Crystal	Space group	Method	Result
ScB3O6	#5	HSE06	computed minimum direct energy gap 6.52 eV; computed SOC-corrected band gap 6.21 eV
Tl3AgF6	#12	HSE06	computed minimum direct energy gap 3.51 eV; computed SOC-corrected band gap 3.47 eV; computed lowest direct energy gap with spin–orbit effects 3.47 eV
ZrTaVO6	#102	HSE06	computed minimum direct energy gap 3.00 eV; computed SOC-corrected band gap 2.99 eV
K4As2O5	Cm	HSE06	computed minimum direct energy gap 4.77 eV; computed SOC-corrected band gap 4.66 eV
Rb2CuFeCl6	Fm-3m	HSE06	computed minimum direct energy gap 1.73 eV
SrNi(SO4)2	#148	HSE06	computed minimum direct energy gap 6.03 eV
Rb2Sr(SeO4)2	#166	HSE06	computed minimum direct energy gap 6.07 eV; computed SOC-corrected band gap 6.07 eV
Li3ScRh2O6	#12	HSE06	computed minimum direct energy gap 3.66 eV; computed SOC-corrected band gap 3.43 eV
Rb3SrMg2F9	#164	HSE06	computed minimum direct energy gap 9.00 eV; computed SOC-corrected band gap 8.92 eV
K6MnF8	Fm-3m	HSE06	computed minimum direct energy gap 4.56 eV
K3InO3	#2	HSE06	computed minimum direct energy gap 3.40 eV; computed SOC-corrected band gap 3.40 eV
K2NaV3F12	R-3	HSE06	computed minimum direct energy gap 3.23 eV